| formula | symmetry | system | method | minimum of the magnetic-ion character at the VBM and at the CBM (DMFT, 0 if gapless or if the gap is set by a wide band) [%] |
|---|---|---|---|---|
| VFeAs2 | Pmn21 | double counting: fixed, kelvin: 600 | PBEsol+DMFT at 600 K with a fixed double counting | 0.0 |